| Compound | System | Theory | Remark | Result |
|---|---|---|---|---|
| LaCp3 adsorbed on bare Cu(111) | not dissociated, surface concentration 1.14E14 cm-2 | r²SCAN+rVV10 | at best metastable, as a reacted form is lower in r2SCAN+rVV10 | net Bader charge on the adsorbate 0.01 e; work function change on adsorption -0.48 eV |
| SiCl4 adsorbed on bare Nb(110) | coverage 0.81 per nm², intact | r²SCAN+rVV10 | at best metastable, as a reacted form is lower in r2SCAN+rVV10 | net Bader charge on the adsorbate -0.21 e; work function change on adsorption -0.82 eV |
| InMe3 adsorbed on fluorinated bixbyite Y2O3(111), with 3.1 bridging F per nm² | not dissociated, surface concentration 0.52E14 cm-2 | r²SCAN+rVV10 | - | net Bader charge on the adsorbate -0.10 e; vacuum level shift on adsorption 0.13 eV |
| Ti(cyclo[CCHCHCHCH]) adsorbed on Si-terminated C49-TiSi2(021) (axes a < c < b) | - | rev-vdW-DF2 | - | net Bader charge on the adsorbate -0.15 e; work function change on adsorption (one adsorbate per 1.36 nm²) -0.58 eV; highest harmonic wavenumber of the adsorbate 3147 cm-1 |
| atomic H adsorbed on Si0.5Ge0.5(100), with OH on each dimer's Si and H on its Ge, on alternate sides of the row | coverage of 0.82 nm⁻² | r²SCAN+rVV10 | one random arrangement of the alloy; a bond of the surface opens | net Bader charge on the adsorbate -0.69 e; vacuum level shift on adsorption 0.00 eV; magnitude of the adsorbate's Hirshfeld spin moment 0.02 μB |
| NH3(ads) on freestanding ML-MoSe2 | not dissociated, surface concentration 0.66E14 cm-2 | r²SCAN+rVV10 | - | net Bader charge on the adsorbate 0.02 e; vacuum level shift on adsorption -0.41 eV |
| SiH4 adsorbed on Ir(111) precovered with 7.8 F per nm² | 1.03 nm² cell | rev-vdW-DF2 | an adsorbed state may be short-lived; only a state on top of the layer, and a chemisorbed one may have been missed; it may split as it lands | net Bader charge on the adsorbate 0.03 e; work function change on adsorption 0.04 eV; highest harmonic wavenumber of the adsorbate 2183 cm-1 |
| CH3C(O)CC(CH3)O_ads on molybdenum (110) | - | rev-vdW-DF2 | - | net Bader charge on the adsorbate -1.72 e; work function change on adsorption (one adsorbate per 1.12 nm²) -0.60 eV; highest harmonic wavenumber of the adsorbate 3035 cm-1 |